Computed values

r2SCAN meta-GGA run on SiC (F-43m), under uniaxial compression along [110], all other stress components relaxed (remark: not checked against measurements; in r2SCAN an instability sets in before the peak) finished: ideal compressive strength (first peak of the true stress) = 142.2 GPa, engineering compressive strain at the peak stress = 20 %, ratio of the ideal strength to the Young's modulus = 0.289
GGA-PBEsol run on Al₂Pt (Fm-3m), CaF2-type, [110] compression, all other stresses relaxed to zero (remark: not checked against measurements; in r2SCAN an instability sets in before the peak) finished: ideal compressive strength (first peak of the true stress) = 3.70 GPa, engineering compressive strain at the peak stress = 6.6 %
HSE06 on r2SCAN geometries run on AlAs (F-43m), under uniaxial compression along [111], all other stress components relaxed (remark: not checked against measurements; a rough estimate, from a coarse k-mesh; in r2SCAN an instability sets in before the peak) finished: ideal compressive strength (estimated at r2SCAN's peak strain) = 25.8 GPa